PBE gives cubic In2IrLi [Fm-3m] a density of 10.19 g/cm³, an energy above competing phases of -79 meV/atom, a cohesive energy of 3.70 eV/atom and a states at Fermi level of 0.38 per eV per atom. When NaNbO3 (orthorhombic, Pbcm) is measured, the density is 4.55 g/cm³. r²SCAN gives cubic NaNbO3 [Fd-3m] a density of 3.86 g/cm³, an energy above competing phases of 118 meV/atom and a cohesive energy of 5.83 eV/atom. As measured, AlPO4 (trigonal, P3121) has a density of 2.566 g/cm³ (293 K). r²SCAN gives AlPO4 [P63] a density of 1.76 g/cm³, an energy above competing phases of 18 meV/atom and a cohesive energy of 5.90 eV/atom. r²SCAN gives orthorhombic AlNiS2 [Cmmm] a density of 3.34 g/cm³, an energy above competing phases of 70 meV/atom and a cohesive energy of 4.38 eV/atom. PBEsol gives monoclinic Fe3Na8S8 [C2] a density of 2.57 g/cm³ and a states at Fermi level of 0.63 per eV per atom. r²SCAN gives RbLiMoO4 [R3c] a density of 3.19 g/cm³, an energy above competing phases of 7 meV/atom and a cohesive energy of 5.06 eV/atom. r²SCAN gives hexagonal AgP3Sr2Zn2 [P63/mmc] a density of 4.83 g/cm³, an energy above competing phases of 30 meV/atom and a cohesive energy of 3.27 eV/atom. r2SCAN+rVV10 gives trigonal Cd2I6Mn [P-31m] a density of 5.47 g/cm³ and a cohesive energy of 2.39 eV/atom.